## Ba₃BiO (#221)
r2SCAN+rVV10 results
ρ_calc: 6.67 g/cm^3
energy above the lowest-energy combination of other phases: 25 meV per atom
atomization energy per atom: 4.17 eV per atom
density of states at the Fermi level: 0.53 per eV per atom

## Lu₃AlN₂ (#194)
DFT (r2SCAN) results
ρ_calc: 9.65 g/cm^3
energy above the lowest-energy combination of other phases: 95 meV per atom
atomization energy per atom: 5.80 eV per atom
density of states at the Fermi level: 0.31 per eV per atom

## PrSbTe (#129)
r2SCAN+rVV10 results
ρ_calc: 7.13 g/cm^3
energy above the lowest-energy combination of other phases: -99 meV per atom
density of states at the Fermi level: 0.21 per eV per atom

## Hf₅CrSb₂ (#140)
DFT (r2SCAN) results
ρ_calc: 11.84 g/cm^3
energy above the lowest-energy combination of other phases: 16 meV per atom
atomization energy per atom: 5.45 eV per atom
density of states at the Fermi level: 0.60 per eV per atom

## ZnAlSbTe (#160)
DFT (r2SCAN) results
ρ_calc: 4.88 g/cm^3
energy above the lowest-energy combination of other phases: 9 meV per atom
atomization energy per atom: 2.87 eV per atom

## Ba₄P₂O (#64)
r2SCAN+rVV10 results
ρ_calc: 4.73 g/cm^3
energy above the lowest-energy combination of other phases: -14 meV per atom
atomization energy per atom: 4.41 eV per atom

## Sr₅In₂Bi₆ (#55)
r2SCAN+rVV10 results
ρ_calc: 6.94 g/cm^3
energy above the lowest-energy combination of other phases: -18 meV per atom
atomization energy per atom: 3.19 eV per atom
density of states at the Fermi level: 0.16 per eV per atom

## sinnerite (Cu₆As₄S₉)
r2SCAN+rVV10 results
ρ_calc: 4.53 g/cm^3
energy above the lowest-energy combination of other phases: 30 meV per atom
atomization energy per atom: 3.68 eV per atom
experiment: density 4.46 g/cm³ (sinnerite, synthetic, calculated from cell, X-ray cell)

## CaFe₃O₅ (#63)
DFT (r2SCAN) results
ρ_calc: 5.06 g/cm^3
energy above the lowest-energy combination of other phases: 21 meV per atom
atomization energy per atom: 5.35 eV per atom

## Zr₈O₃N₂ (#166)
DFT (r2SCAN) results
ρ_calc: 6.97 g/cm^3
energy above the lowest-energy combination of other phases: 160 meV per atom
atomization energy per atom: 6.71 eV per atom
density of states at the Fermi level: 0.43 per eV per atom

## In₅Te₆ (#166)
r2SCAN+rVV10 results
ρ_calc: 6.63 g/cm^3
energy above the lowest-energy combination of other phases: 29 meV per atom
atomization energy per atom: 2.97 eV per atom
density of states at the Fermi level: 0.34 per eV per atom

## AuGeTe (#156)
r2SCAN+rVV10 results
ρ_calc: 9.82 g/cm^3
energy above the lowest-energy combination of other phases: 86 meV per atom
atomization energy per atom: 3.40 eV per atom
density of states at the Fermi level: 0.38 per eV per atom

## BiSc₃Te₂ (#194)
DFT (r2SCAN) results
ρ_calc: 6.27 g/cm^3
energy above the lowest-energy combination of other phases: -4 meV per atom
atomization energy per atom: 4.34 eV per atom
density of states at the Fermi level: 0.47 per eV per atom

## PaV3O6 (R3)
r2SCAN+U results
ρ_calc: 6.80 g/cm^3
energy above the lowest-energy combination of other phases: 39 meV per atom

## GeS (germanium(II) sulfide) (#36)
r2SCAN+rVV10 results
ρ_calc: 4.06 g/cm^3
energy above the lowest-energy combination of other phases: 29 meV per atom
atomization energy per atom: 3.84 eV per atom
experiment: GeS (Pnma): cohesive energy 715 kJ/mol (heats of formation); GeS (amorphous): density 3.31 g/cm³ (freshly precipitated powder)

## La₅IrSe₄ (#139)
DFT (r2SCAN) results
ρ_calc: 7.06 g/cm^3
energy above the lowest-energy combination of other phases: 24 meV per atom
atomization energy per atom: 5.65 eV per atom
density of states at the Fermi level: 0.59 per eV per atom

## MgSb₂Se₄ (#166)
r2SCAN+rVV10 results
ρ_calc: 5.43 g/cm^3
energy above the lowest-energy combination of other phases: 29 meV per atom
atomization energy per atom: 3.20 eV per atom

## La₂MgN₂ (#139)
optB86b-vdW results
ρ_calc: 5.71 g/cm^3
energy above the lowest-energy combination of other phases: 43 meV per atom
density of states at the Fermi level: 0.37 per eV per atom

## SiSeS (#14)
r2SCAN+rVV10 results
ρ_calc: 3.12 g/cm^3
energy above the lowest-energy combination of other phases: 2 meV per atom
atomization energy per atom: 4.16 eV per atom
experiment: SiSeS (phase not stated): density 2.67 g/cm³ (orthorhombic, shock-synthesised, X-ray density)

## Hf₂Se (dihafnium selenide) (#58)
DFT (r2SCAN) results
ρ_calc: 12.37 g/cm^3
energy above the lowest-energy combination of other phases: 84 meV per atom
atomization energy per atom: 5.93 eV per atom
density of states at the Fermi level: 0.47 per eV per atom

## Mg₂CdSeS₂ (#36)
r2SCAN+rVV10 results
ρ_calc: 3.46 g/cm^3
energy above the lowest-energy combination of other phases: 57 meV per atom
atomization energy per atom: 3.61 eV per atom

## Ag₂ZnSiTe₄ (#121)
r2SCAN+rVV10 results
ρ_calc: 5.78 g/cm^3
energy above the lowest-energy combination of other phases: 34 meV per atom
atomization energy per atom: 3.02 eV per atom

## Y₃MnNi₈ (#160)
DFT (r2SCAN) results
ρ_calc: 7.63 g/cm^3
energy above the lowest-energy combination of other phases: 14 meV per atom
atomization energy per atom: 4.74 eV per atom
density of states at the Fermi level: 0.57 per eV per atom

## Pt₄Ag₇ (#8)
DFT (PBEsol) results
ρ_calc: 14.57 g/cm^3
energy above the lowest-energy combination of other phases: 42 meV per atom
density of states at the Fermi level: 0.44 per eV per atom